DFT results

According to r²SCAN ΔSCF on r²SCAN+rVV10 geometries, a C atom (in a molecule with no bond to the surface; bonded to 3 H and N; one of 8 alike) of intact adsorbed Mo(NMe2)4 on α-cristobalite SiO₂(101) surface with 4.9 single silanol groups per nm² (θ = 0.61 nm⁻²) (remark: not checked against measurements) has a core-level C 1s binding-energy shift (relative to C bonded to 3 H and N in gaseous Mo(NMe2)4) of 0.09 eV, an initial-state part of the C 1s shift (relative to C bonded to 3 H and N in gaseous Mo(NMe2)4) of 0.58 eV and a final-state (screening) part of the C 1s shift (relative to C bonded to 3 H and N in gaseous Mo(NMe2)4) of -0.49 eV.
According to PBEsol ΔSCF on r²SCAN+rVV10 geometries, a C atom (bonded to 3 H and C; one of 2 alike) of intact adsorbed ZnEt2 on amorphous HfO₂ with a surface fluorine density of 6.7 nm⁻² (θ = 0.84 nm⁻²) (remark: not checked against measurements; one small patch, and a learned potential made the glass; the surface is metastable, as it has a lower form; a bond of the surface opens) has a core-level C 1s binding-energy shift (relative to C bonded to 3 H and C in gaseous ZnEt2) of -0.44 eV.
According to PBEsol ΔSCF on r²SCAN+rVV10 geometries, a C atom (in a molecule with no bond to the surface; bonded to 3 C and Pt) of intact adsorbed Pt(MeCp)Me3 on hydroxylated (0001) surface of α-Al₂O₃ with a bridging OH density of 15.3 nm⁻² (θ = 0.73 nm⁻²) (remark: not checked against measurements) has a core-level C 1s binding-energy shift (relative to C bonded to 3 C and Pt in gaseous Pt(MeCp)Me3) of -0.87 eV.
At the HSE06 ΔSCF on r²SCAN+rVV10 geometries level, a C atom (in a molecule with no bond to the surface; bonded to H, 2 C and Ru; one of 8 alike) of intact adsorbed Ru(EtCp)2 on β-Si₃N₄(0001) termination carrying 6.0 NH₂ + 6.0 NH per nm² (θ = 0.67 nm⁻²) (remark: not checked against measurements) shows a core-level C 1s binding-energy shift (relative to C bonded to H, 2 C and Ru in gaseous Ru(EtCp)2, a mean over 8 such atoms) of -0.81 eV.
According to HSE06 ΔSCF on r²SCAN+rVV10 geometries, a C atom (bonded to 3 H and C; one of 6 alike) of intact adsorbed SiH2(NHtBu)2 on bare monoclinic ZrO2(-111) (coverage 0.75 per nm²) (remark: not checked against measurements) has a core-level C 1s binding-energy shift (relative to C bonded to 3 H and C in gaseous SiH2(NHtBu)2) of -0.32 eV.
At the HSE06 ΔSCF on r²SCAN+rVV10 geometries level, a C atom (bonded to H and 2 C; one of 3 alike) of intact adsorbed phenol on bare Si(100), with buckled dimers (p(2×2)) (coverage 0.85 per nm²) (remark: not checked against measurements) shows a core-level C 1s binding-energy shift (relative to C bonded to H and 2 C in gaseous phenol, a mean over 3 such atoms) of -1.11 eV.
At the PBEsol ΔSCF on r²SCAN geometries level, vanadium on the silicon site adjacent to fluorine at an interstitial site in 4H-SiC in P6₃mc, hexagonal (4H polytype, charge +2, on the Si site with 4 C at 1.88 to 1.89 Å, atom: C with 1 F at 1.46 Å and 3 Si at 1.87 Å, 1.5 Å from the defect) (remark: such values missed their lab check) shows a core-level C 1s binding-energy shift (relative to the same site in the perfect crystal) of 2.71 eV and a core-level C 1s binding-energy shift (relative to the mean over C's sites in the perfect crystal) of 2.74 eV.
According to r²SCAN ΔSCF on r²SCAN+rVV10 geometries, a C atom (bonded to H, 2 C and Ni, and to Mo of the surface; one of 2 alike) of intact adsorbed NiCp2 on bare Mo(110) slab (θ = 0.89 nm⁻²) (remark: not checked against measurements; partly dissociated, with a bond stretched by over 18%; at best metastable, as a reacted form is lower) has a core-level C 1s binding-energy shift (relative to C bonded to 4 H in gaseous CH4, after adding the adsorbate-free surface's work function) of -2.10 eV, an initial-state part of the C 1s shift (relative to C bonded to 4 H in gaseous CH4, after adding the adsorbate-free surface's work function) of 2.14 eV and a final-state (screening) part of the C 1s shift (relative to C bonded to 4 H in gaseous CH4, after adding the adsorbate-free surface's work function) of -4.24 eV.
At the RPBE ΔSCF on r²SCAN+rVV10 geometries level, a C atom (bonded to 2 H and 2 C; one of 2 alike) of intact adsorbed BuOH on bare Ru(0001) (coverage 0.99 per nm²) (remark: not checked against measurements) shows a core-level C 1s binding-energy shift (relative to C bonded to 2 H and 2 C in gaseous BuOH, a mean over 2 such atoms, after adding the adsorbate-free surface's work function) of -0.92 eV.